Calculated properties

Formula & Symmetry & Case & Method & Remark & Result \\
\hline
orthorhombic Sc$_{2}$Ga$_{3}$AlN$_{6}$ & Cmmm, #65 & - & PET-OMat-S (machine-learned potential) & without LO-TO splitting & highest phonon wavenumber at q = 0 (without LO–TO splitting) 701 cm⁻¹ \\
hexagonal Ti$_{6}$Ga$_{2}$As & P-62m, #189 & (10-10) surface, film thickness 6.0 Å & r2SCAN & - & work function φ 4.08 eV \\
orthorhombic Cd$_{2}$SnO$_{4}$ & Pbam, #55 & - & LDA & - & computed energy band gap 0.43 eV \\
monoclinic MgHgZnTe$_{3}$ & Cm, #8 & (010) surface, film thickness 8.9 Å & LDA & - & EA 4.10 eV \\
monoclinic KAg$_{3}$Te$_{2}$ & C2/m, #12 & (110) surface, film thickness 4.3 Å & MS-B86bl & doubtful: it includes the strain energy of another functional's geometry & surface energy γ 0.20 J/m² \\
monoclinic TiVSn$_{2}$S$_{8}$ & P2/m, #10 & sheet, 2-layer & r2SCAN+D3(BJ) & - & electronic DOS in a window of about ±0.2 eV centered on the Fermi energy 0.163 states/eV per atom; spin polarisation near the Fermi level 82.53 %; maximum spin magnetic moment on a single atom 1.023 μB \\
hexagonal YGaO$_{3}$ & P6$_{3}$cm, #185 & Se-on-Ga substitution (Se$_{Ga}$), 1 out of 6 & vdW-DF-cx & doubtful & computed largest energy gap near the Fermi level 1.221 eV \\
orthorhombic Cd$_{3}$STe$_{2}$ & Imm2, #44 & neutral Te vacancy (V$_{Te}$), 30-atom simulation cell, with respect to the elemental phases & r2SCAN & - & ΔE$_{f}$ 2.66 eV \\